HfCl4 adsorbed on a full inhibitor layer of butyltrihydroxysilane (bound by Si(nBu)(OH)3 + NH2* → SiC4H11O3* + NH3; 3.4 per nm²) on NH2/NH-terminated amorphous Si3N4 (4.3 NH2/nm², 4.3 NH/nm²) (1.16 nm² cell, gas at 10 Pa) was studied in transition-state theory on r²SCAN+rVV10 (remark: not checked against measurements; it binds more strongly between the inhibitors; one patch of a glass that a learned potential made; rates may be too high at low temperature; the slab has a lower form; with estimated vibrations), where its log10 θ_mol,eq (fractional, non-reactive) at 250 °C equals -4.5.

Within transition-state theory on r²SCAN+rVV10, MoCl5 adsorbed on a full inhibitor layer of acetic acid (bound by AcOH → C2H3O2* + ½ H2; 6.7 per nm²), less one molecule per cell, on bare Cu(111) surface (1.48 nm² cell, gas at 10 Pa) (remark: not checked against measurements; it binds more strongly between the inhibitors; the adsorbed precursor is ionized, so this holds only at about one per cell; with estimated vibrations) is found to have a log10 θ_mol,eq (fractional, non-reactive) at 400 °C of -2.3.

Bis(cyclopentadienyl)ruthenium adsorbed on a full inhibitor layer of trimethoxy(propyl)silane (bound by Si(nPr)(OMe)3 + H* → SiC5H13O2* + CH4O; 2.8 per nm²), less one molecule per cell, on amorphous SiO2 surface with an OH density of 4.1 nm⁻² (1.45 nm² cell, gas at 10 Pa) was studied in transition-state theory on r²SCAN+rVV10 (remark: not checked against measurements; one patch of a glass that a learned potential made; the slab has a lower form; with estimated vibrations), where its log10 θ_mol,eq (fractional, non-reactive) at 250 °C equals -6.2.

Within transition-state theory on r²SCAN+rVV10, tricarbonyl(trimethylenemethane)ruthenium adsorbed on bare Co(0001) (0.84 nm² cell, gas at 10 Pa) (remark: the adsorbed molecule has a nearly broken bond) is found to have a log10 θ_mol,eq (fractional, non-reactive) at 250 °C of 0.0.

MoF6 adsorbed on a full inhibitor layer of 3-hexyne (bound by hexyne → C6H9* + ½ H2; 2.8 per nm²), less one molecule per cell, on clean (100)-oriented TiN surface (1.78 nm² cell, gas at 10 Pa) was studied in transition-state theory on rev-vdW-DF2//r²SCAN+rVV10 (remark: not checked against measurements; its electronic state is in doubt; with estimated vibrations), where its log10 θ_mol,eq (fractional, non-reactive) at 400 °C equals 0.0.

Within transition-state theory on ωB97M-V//r²SCAN+rVV10, pyrrole adsorbed on amorphous Al2O3 surface with an OH density of 7.2 nm⁻² (1.11 nm² cell, gas at 10 Pa) (remark: not checked against measurements; includes a surface proton's move; one patch of a glass that a learned potential made; the slab has a lower form) is found to have a log10 θ_mol,eq (fractional, non-reactive) at 250 °C of -3.6.

Within transition-state theory on rev-vdW-DF2//r²SCAN+rVV10, tetrakis(dimethylamido)hafnium adsorbed on a full inhibitor layer of aniline (bound by aniline + OH* → C6H6N* + H2O; 2.7 per nm²) on amorphous TiO2 surface with an OH density of 4.1 nm⁻² (1.46 nm² cell, gas at 10 Pa) (remark: not checked against measurements; one patch of a glass that a learned potential made; with estimated vibrations) is found to have a log10 θ_mol,eq (fractional, non-reactive) at 250 °C of -1.9.

Tetrakis(dimethylamido)zirconium adsorbed on a full inhibitor layer of (dimethylamino)trimethylsilane (bound by SiMe3(NMe2) + H* → SiC3H9* + C2H7N; 3.0 per nm²) on hydroxylated m-ZrO2(-111) with 4.5 × 10¹⁴ bridging OH/cm² (1.33 nm² cell, gas at 10 Pa) was studied in transition-state theory on rev-vdW-DF2//r²SCAN+rVV10 (remark: not checked against measurements; with estimated vibrations), where its log10 θ_mol,eq (fractional, non-reactive) at 250 °C equals -9.8.